Simulation summary

Hf$_3$Zr$_5$C$_2$N$_6$ (Pm) by revTPSS (remark: doubtful: it includes the strain energy of another functional's geometry) → energy of mixing from Hf4CN3 and Zr4CN3 in the R-3m structure 5.658 meV/atom